Computed values

## Cu3Al (Pmmn), Al_{Cu}, site of multiplicity 2 and symmetry mm2, with the a axis shorter than b
RPBE + dilute-defect thermodynamics results
remark: not checked against measurements
effective (Arrhenius) formation energy at 300 °C (stoichiometric crystal): 0.34 eV
effective (Arrhenius) formation energy at 300 °C (0.2 at.% excess Al): 0.08 eV
effective (Arrhenius) formation energy at 300 °C (0.2 at.% excess Cu): 0.59 eV

## bare NiAl(110), surface Ni atom (bonded to 6 Al and 4 Ni, and to Cl of the adsorbate; 0.2 Å below the adsorbate-free surface's top heavy atom; one of 2 alike) beside reacted SiHCl3 (split into Cl2HSi (on Ni) and Cl (on Al and Ni)), coverage 1.08 per nm²
r2SCAN+rVV10 results
remark: other products may be lower
shortest bond length Ni-Al: 2.38 Å
longest bond length Ni-Al: 2.60 Å
shortest bond length Ni-Ni: 2.77 Å
longest bond length Ni-Ni: 2.87 Å
bond length Ni-Cl (to the adsorbate): 2.52 Å

## fcc Ir (Fm-3m), Cd on Ir's site
r2SCAN results
remark: the same calculation in PBEsol missed its lab check
isotropic principal value of the elastic dipole (positive if it expands the crystal): 9.3 eV

## antipolar orthorhombic (Pbca) HfO2 with Al on 12.5% of the cation sites and compensating vacancies on 3.12% of the O sites, with the dopants filling adjacent cation planes in turn, normal to the polar phase's c axis, stress-free, Hf28Al4O62 cell
PBEsol results
remark: not checked against measurements
shortest edge of the pseudocubic cell: 4.961 Å
middle edge of the pseudocubic cell: 5.002 Å
longest edge of the pseudocubic cell: 5.171 Å

## t-phase Hf0.5Zr0.5O2 (P42/nmc) with 6.25% Lu (cation-site basis) and 1.56% compensating O vacancies (O-site basis), clamped to the polar phase's (001) plane at -2% biaxial strain, in its own lowest orientation, one quasi-random Hf15Zr15Lu2O63 cell
HSE06 on r2SCAN+rVV10 geometries results
remark: not checked against measurements
calculated band gap (counting any defect levels): 5.67 eV

## the aqueous equilibrium [MoO2(C4H4O6)(OH)(H2O)]⁻ ⇌ [MoO2(C4H3O6)(OH)(H2O)]²⁻ + H⁺, ligand, in any protonation state: L-tartrate
ωB97M-V/SMD//B3LYP-D4 with 12 explicit outer waters plus a DLPNO-CCSD(T) correction found without them results
remark: the same calculation in ωB97M-V/SMD missed its lab check; the method's mean absolute error on like measurements is 1.9 log units
pKa at 25 °C: 1.2

## the reaction CH3CCH* → CH2CCH* + H* on Cu(111)
optB88-vdW//rev-vdW-DF2 results
remark: not checked against measurements
reaction energy (each species adsorbed separately): 0.80 eV

## Pca2₁ HfO2 with Ca on 6.25% and Mo on 6.25% of the cation sites, stress-free, one quasi-random Hf28Ca2Mo2O64 cell, uniform polarization reversal through the tetragonal structure
r2SCAN+rVV10 results
remark: not checked against measurements
switching barrier: 41.4 meV per formula unit
energy of the reversed state relative to the start, with the dopants left in place: -8.5 meV per formula unit
spontaneous polarization (half the charge switched along c): 53.4 μC/cm²

## gaseous V(CF3)Cl3
PBE0-D3(BJ) results
V-C distance (centre to ligand): 2.065 Å
shortest V-Cl distance (centre to ligand): 2.108 Å
longest V-Cl distance (centre to ligand): 2.127 Å
intrinsic atomic orbital charge on the central V: 1.15 e
Bader charge on the central V: 1.81 e

## gaseous CuCp(CO)⁻, doublet, anion of: carbonyl(cyclopentadienyl)copper
ωB97X-D3(BJ) results
remark: the ion is at best metastable
Hirshfeld charge on the Cu atom: 0.27 e
Hirshfeld charge on the cyclopentadienyl ligand: -0.70 e
Hirshfeld charge on the carbonyl ligand: -0.57 e
Hirshfeld spin population on the Cu atom: 0.18
Hirshfeld spin population on the cyclopentadienyl ligand: 0.04
Hirshfeld spin population on the carbonyl ligand: 0.78

## gaseous Sn(tBu)(NMe2), name: (tert-butyl)(dimethylamido)tin
B2GP-PLYP-D3(BJ)//ωB97X-D3(BJ) results
remark: not checked against measurements
vertical ionization energy: 7.36 eV
adiabatic ionization energy: 6.93 eV
vertical electron affinity: 0.30 eV
adiabatic electron affinity: 0.58 eV
anion vertical detachment energy: 1.11 eV

## gas-phase dissociative ionization e⁻ + Sb(vinyl)3 → Sb(vinyl)2⁺ + C2H3 + 2 e⁻
B2GP-PLYP-D3(BJ)//ωB97X-D3(BJ) results
remark: not checked against measurements
thermochemical threshold energy at 0 K: 9.81 eV

## Au2Pb (Fd-3m), r2SCAN structure
r2SCAN + Boltzmann transport with a constant mean free path results
remark: this method missed its lab check; the bands' parts of the mean Hall coefficient nearly cancel, so unequal scattering could change even its sign
ordinary weak-field Hall coefficient at 295 K (negative if electron-like): -20.4 ×10⁻¹⁰ m³/C

## gas-phase reaction GaH2F → GaH2 + F
PBE0-D3(BJ) results
remark: not checked against measurements
bond dissociation enthalpy at 298 K: 538.4 kJ/mol
reaction entropy at 298 K and 1 bar: 131 J/(mol K)

## clean (110) facet of Mo, reaction Si(nPr)(OMe)3 → SiC5H13O2* + CH2O* + H* (in which further bonds part too; Si(nPr)(OMe)3 = trimethoxy(propyl)silane), 1.12 nm² cell
r2SCAN+rVV10 results
remark: this method missed its lab check on barriers
transition-state energy (relative to the separated reactants): -1.59 eV
largest barrier from a minimum on the path itself: 0.57 eV

## Cl-covered Si(001)-2×1, with one C atom just under the site, reaction H(g) + Cl* → HCl(g) (abstraction by a radical) at a surface Si atom, 2.36 nm² cell
transition-state theory on RPBE//r2SCAN+rVV10 results
remark: r2SCAN+rVV10 missed its lab check on barriers
log10 of the rate of crossing the barrier in s⁻¹ (from the gas at 1 Torr, per free site, 400 °C): 3.5
log10 of the rate of crossing the barrier in s⁻¹ (from the gas at 1 Torr, per free site, 600 °C): 4.1
log10 of the rate of crossing the barrier in s⁻¹ (from the gas at 1 Torr, per free site, 800 °C): 4.4
log10 of the rate of crossing the barrier in s⁻¹ (from the gas at 1 Torr, per free site, 1000 °C): 4.7

## HfO2 (Pca2₁), (111) film at -3% biaxial strain, uniform polarization reversal with the polar and spacer layers swapping roles
r2SCAN+rVV10 results
remark: this method missed its lab check; real films switch at far lower fields
intrinsic coercive field from the path's steepest slope (forward): 12.1 MV/cm
intrinsic coercive field from the path's steepest slope (backward): 12.4 MV/cm

## anatase TiO2 with 1 Ti replaced by Zn plus 1 Zn interstitial per 8 f.u., lowest arrangement found, stress-free, space group P1
PBEsol results
remark: not checked against measurements
lowest zone-center optical phonon (25-atom cell, no LO-TO splitting): 73 cm-1
highest zone-center optical phonon (25-atom cell, no LO-TO splitting): 804 cm-1

## Hf_i near the m-HfO2(001)/a-SiO2 interface, 1.1 Å into the amorphous SiO2 from interface 2, bonded to 5 O at charge +4, bonded to 6 O at charge -2, Fermi level at the VBM of monoclinic HfO2, against hcp Hf
HSE06 results
remark: one site in one model; includes a wider rearrangement of the stack; the defect moves or rebonds away from this site; not converged with the cell's size; a hybrid's energy for a metal is a doubtful reference; not checked against measurements
formation energy (charge +4): -14.86 eV

## gas-phase dissociative ionization e⁻ + Ni(CO)3(NCMe) → Ni(CO)3 + MeCN⁺ + 2 e⁻, NCMe: acetonitrile
r2SCAN-D4//ωB97X-D3(BJ) results
remark: not checked against measurements; the double hybrid and the other functionals disagree
thermochemical threshold energy at 0 K: 12.50 eV

## amorphous InGaO_x (In/Ga = 1/1), Ga atom (bonded to 4 O at 1.80 to 1.89 Å) (the higher in coupling of 2 such), defect-free, quenched sample 4
LAK on r2SCAN geometries results
remark: such values missed their lab check; a learned potential made the glass
quadrupole coupling C_Q of ⁷¹Ga: -14.0 MHz

## tetragonal (P42/nmc) HfO2 co-doped with La on 3.12% and Al on 3.12% of the cation sites, with compensating vacancies on 1.56% of the O sites, stress-free, one quasi-random Hf30LaAlO63 cell
r2SCAN+rVV10 results
remark: the tetragonal cell is distorted, and is tetragonal only on average
effective coordination number of O: 3.3
mean bond length of O: 2.126 Å

## clean p(2×2)-reconstructed Si(100) surface with asymmetric dimers, SiH4 adsorbed, 1.18 nm² cell
r2SCAN+rVV10 results
change in the cell's dipole moment on adsorption (positive if its positive end points outward): 0.26 e Å
zero-point correction to the adsorption energy: 0.04 eV
harmonic entropy of adsorption (250 °C, 1 bar): -123 J/(mol K)

## an O dangling bond (backed by one Al) near the interface of amorphous Al2O3 on monolayer WSe2, 1.0 Å into the amorphous Al2O3 from interface 2
HISS results
remark: one site in one model; one charge is only metastable; a nearby site is lower; a lower state of another sort isn't counted; the defect moves or rebonds away from this site; not converged with the cell's size; the same calculation in HSE06 missed its lab check
transition level above valence band of monolayer WSe2 (+1/-1): -0.17 eV